DFT results

- aqueous [PH(O)2-OCH2CH3]⁻, unreacted, with the bond to be attacked shown as a dash: ωB97M-V/SMD//B3LYP-D4 bond order (Wiberg) of the P–O linkage to the departing fragment 0.68, IAO atomic charge at the P centre 1.96 e, q$_{IAO}$(leaving O) -0.75 e, energy of the highest occupied molecular orbital -10.145 eV, E$_{LUMO}$ (possibly a diffuse state) 1.295 eV
- bare Co(0001), surface Co atom (bonded to 9 Co, and to C and N of the adsorbate; level with the adsorbate-free surface's top heavy atom) beside the adsorbed product of the step aniline → NHPh* + H* (aniline dissociates at a bond to H), coverage 1.19 per nm²: r2SCAN+rVV10 (remark: the product may have lower forms) shortest Co–Co bond length 2.39 angstrom, largest bonded Co–Co distance 2.55 angstrom, r(Co_surf–C_ads) 1.98 angstrom, r(Co_surf–N_ads) 2.23 angstrom
- Rh (Fm-3m), silicon replacing rhodium at the pure edge (1/2)⟨110⟩ dislocation, b = 1/2⟨110⟩, line direction ⟨112⟩, slip plane (111), defect spacing of 9.3 Å along the line: PBEsol shortest bond length of Si at the dislocation core 2.44 angstrom, Löwdin Q(Si), core site -0.20 e, distance of the lowest-energy site from the dislocation core centre 4.1 angstrom, excess Voronoi cell volume at its preferred segregation site in the solute-free core -2.3 %
- gaseous Sn(Me)3(OH), from the crystal with space group P21, an ordered model of a disordered crystal: rev-vdW-DF2 electric dipole moment 2.22 D, harmonic frequency of the softest vibrational mode 22 cm^-1
- Al$_3$Sc (Pm-3m), nitrogen atoms inserted at random interstitial positions, defect-to-lattice-site ratio 5.8:100: PBEsol density 3.12 g cm⁻³, volume dilatation referred to a perfect lattice of as many sites (uncertain by no less than 0.5 percentage points) 1.5 %
- dissociative ionization of gaseous SiOFBr into SiFBr + O⁺ + 2 e⁻ by electron impact: r2SCAN-D4//ωB97X-D3(BJ) (remark: not checked against measurements) 0 K thermochemical threshold energy 19.25 eV
- bare W(110), tetrakis(dimethylamido)molybdenum adsorbed on a full inhibitor layer of acetic acid (bound by AcOH → C2H3O2* + ½ H2; 7.4 per nm²), 1.48 nm² cell, gas at 10 Pa: transition-state theory on optB88-vdW//r2SCAN+rVV10 (remark: not checked against measurements; with estimated vibrations) log₁₀ of the equilibrium fractional surface coverage of the undissociated molecule at 250 °C, reactions excluded -8.7
- Mo (Im-3m), Nb in solid solution: r2SCAN (remark: this method missed its lab check on differences between solutes) equilibrium activation energy for diffusion by the vacancy mechanism, relative to its most stable site 4.49 eV
- a 6-atom Au cluster on TiN(111), with a full layer of O in the places of the next N, lowest flat-lying form: r2SCAN+rVV10 (remark: an idealized termination) smallest Au-Au separation within the cluster 2.60 angstrom, shortest distance to a surface O atom 3.06 angstrom, total Bader charge of the cluster 0.16 e, cluster net spin magnetic moment from Hirshfeld analysis 0.0 Bohr magnetons, adhesion energy relative to the free cluster frozen in its supported geometry (positive = bound) 1.33 eV
- SiO$_2$ on strained Si$_{0.75}$Ge$_{0.25}$(001) lattice-matched in plane to Si, Ge atom (bonded to 2 Si at 2.41 to 2.53 Å and 1 Ge at 2.44 Å; 2.0 Å from the defect's centre; 5.8 Å into the Si0.75Ge0.25 from the interface) at a Si vacancy (charge 0; 4.8 Å into the Si0.75Ge0.25 from the interface) in a stack: HSE06 ΔSCF (remark: atoms' shifts narrowly missed their lab check; one small model of the interface; the alloy is an ordered stand-in) E$_B$(Ge 2p, with defect) − E$_B$(Ge 2p, same atom without defect) 0.02 eV
- bare amorphous InGaZnO4, surface O atom (bonded to Ga and In, and to Cl of the adsorbate; 0.1 Å above the adsorbate-free surface's top heavy atom) beside reacted ClF3 (split into ClF2 (on In and O) and F (on Zn)), coverage 0.86 per nm²: r2SCAN on r2SCAN+rVV10 geometries (remark: one small patch, and a learned potential made the glass; other products may be lower; less sure, as electrons probably drifted into a level that the hole pulls down) O Bader charge (core-hole state, incl. hole charge) -0.55 e
- one Ag atom on free-standing pristine monolayer 1H-MoSe2: HSE06+rVV10 on r2SCAN+rVV10 geometries (remark: not checked against measurements) through-plane migration barrier across the sheet from the landing site 3.77 eV
- monoclinic HfO$_2$, N at the O position, Wyckoff position 4e, coordinated by 3 Hf and 1 O at 2.19 Å on average, chemical potentials chosen to minimize the formation energy, μ_N = -1.03 eV and μ_O = -4.13 eV referenced to the elements: r2SCAN with HSE06 band edges (remark: not checked against measurements) defect formation energy ΔH$_D$,q (q = +3, E$_F$ = E$_V$) -1.75 eV, defect formation energy ΔH$_D$,q (q = +2, E$_F$ = E$_V$) -0.57 eV, defect formation energy ΔH$_D$,q (q = +1, E$_F$ = E$_V$) 0.98 eV, defect formation energy ΔH$_D$,q (q = 0, E$_F$ = E$_V$) 2.43 eV, defect formation energy ΔH$_D$,q (q = -1, E$_F$ = E$_V$) 4.55 eV, defect formation enthalpy with the Fermi energy at midgap 1.71 eV
- reaction Co(tmeda)* → Co(CH3N(CH2)CH2CH2N(CH3)CH3)* + H* on Co/Si-terminated CoSi(100), tmeda: tetramethylethylenediamine: harmonic transition-state theory on optB88-vdW//rev-vdW-DF2 (remark: the same calculation in rev-vdW-DF2 missed its lab check on barriers) log10(k$_1$/s⁻¹), forward step, T = 200 °C 7.0, log10(k$_1$/s⁻¹), forward step, T = 300 °C 7.9, log10(k$_1$/s⁻¹), forward step, T = 400 °C 8.6, log10 of the site-normalized backward rate constant in s⁻¹ at unit coverages, 300 °C 6.3
- reactant complex of the gas-phase abstraction Al(CH3CH(CH3)O)(CH3)2 + OH → Al(CH3C(CH3)O)(CH3)2 + H2O, spin doublet: PBE0-D3(BJ)//ωB97X-D3(BJ) (remark: not checked against measurements) enthalpy change from the free reactants at 298 K -212.1 kJ mol⁻¹
- sphalerite-type Al$_{0.67}$Sc$_{0.33}$N with 8.33% Ca occupancy of the cation sites and 8.33% O occupancy of the anion sites, σ = 0, single SQS configuration, Al$_{28}$Sc$_{16}$Ca$_4$N$_{44}$O$_4$: LDA (remark: not checked against measurements) cell length a 4.553 angstrom
- amorphous ternary oxide containing gallium and zinc in a mole ratio of 5 to 1, O atom (neighbours Ga at 1.80 Å (which has 3 O), Ga at 1.85 Å (5 O), Zn at 2.07 Å (5 O); 3.24 Å from the defect) at an O vacancy holding one H (charge 0; as H on metal; the missing O was bonded to 3 Ga; nearest metals Ga at 1.5 Å, Ga at 1.8 Å, Ga at 2.1 Å, Ga at 3.2 Å and Ga at 3.7 Å): LAK on r2SCAN geometries (remark: a learned potential made the glass; this form is never the stable one in HSE06) s-like net spin within the atom's PAW radius 0.004 electrons, p-orbital spin population in the atom's PAW sphere 0.059 electrons
- bare copper(111), reaction [C2H5O]* + Hf(NEtMe)4 → NEtMe* + [C2H5O]Hf(NEtMe)3 (Hf(NEtMe)4 = tetrakis(ethylmethylamido)hafnium) at a full inhibitor layer of ethanol (bound by EtOH → C2H5O* + ½ H2; 4.7 per nm²), 1.48 nm² surface unit cell, gas-phase pressure of 10 Pa: transition-state theory on rev-vdW-DF2//r2SCAN+rVV10 (remark: not checked against measurements; a surface atom is drawn up, over an unknown barrier; from a constrained structure, not a true saddle; with estimated vibrations) common logarithm of the rate coefficient for the reverse process (per second) at 250 °C 10.9
- Pca2₁ HfO$_2$ with Ce on 12.5% of cation sites, the dopants filling neighbouring cation planes one after another along b, mechanically free, Hf$_{28}$Ce$_4$O$_{64}$ cell, homogeneous polarization reversal along the pathway through the tetragonal polymorph: r2SCAN+rVV10 V‡ per cation site 34.08 Å^3, calculated E$_g$ (at the transition state) 2.55 eV
- breaking of the Ge-O bond in a cluster model of SiGe, GeH$_2$(SiH$_3$)-OH, on reaction with HCl in the aqueous phase, 3 extra explicit H2O, [preassociated etchant] = 1 M, associative mechanism: DLPNO-CCSD(T)/CBS//B3LYP-D4 plus ωB97M-V/SMD solvation (remark: this method missed its lab check; no saddle was found, so a constrained structure stands in for it; in ωB97M-V/SMD it lies below a neighboring minimum, so is no barrier from that side) G$_{rel}$(TS2) at 25 °C (Ge–O bond rupture, isolated reactants = 0) -15.6 kJ mol⁻¹
- aqueous cleavage of the Ge-Si bond of Ge(OSiH3)3-SiH3 (a cluster model of SiGe under its native oxide) by HF, direct mechanism with no adduct intermediate, 3 additional explicit waters, etchant concentration 1 mol/L: LC-ωPBE-D3(BJ)/SMD//B3LYP-D4 (remark: this method missed its lab check; the change with temperature is unreliable; ωB97M-V's barriers for Ge and SiGe are far above those from measured etch rates) log10 k (Eyring, per bond, k in s⁻¹, 80 °C, 1 M etchant) -18.1
- adlayer of Cp on Si-terminated ZrSi2(021) (axes c < a < b), surface cell area 0.92 nm²: rev-vdW-DF2 surface work function at 4.4 adsorbates/nm² 4.05 eV, adsorbate Bader charge, averaged over the adlayer, at 4.4 adsorbates/nm² -0.85 e
- monoclinic (P21/c) ZrO2 with Sr on 6.25% of the cation sites and compensating vacancies on 3.12% of the O sites, stress-free, one quasi-random Zr30Sr2O62 cell: PBEsol (remark: not checked against measurements) smallest of the three pseudocubic lattice parameters 5.159 angstrom, pseudocubic lattice parameter b$_{pc}$, with a$_{pc}$ ≤ b$_{pc}$ ≤ c$_{pc}$ 5.218 angstrom, max(a$_{pc}$, b$_{pc}$, c$_{pc}$) 5.330 angstrom
- ion-pair production in the gas phase (e + Rh(SiH$_3$)(CO) → CO⁺ + Rh(SiH$_3$)⁻ + e): ωB97M-V//ωB97X-D3(BJ) (remark: not checked against measurements) 0 K thermochemical threshold energy 14.75 eV